{"formula": "clean hexagonal 4H-SiC(11-20)", "case": "surface Si atom (bonded to 3 C, and to N of the adsorbate; level with the adsorbate-free surface's top heavy atom) beside intact adsorbed SiMe3(NMe2), adsorbed at an areal density of 0.93/nm²", "xc": "r2SCAN+rVV10", "remark": "at best metastable, as a reacted form is lower", "minimum Si–C bond length [Å]": 1.80, "longest Si-C bond distance [Å]": 1.93, "surface–adsorbate Si–N bond length [Å]": 1.99}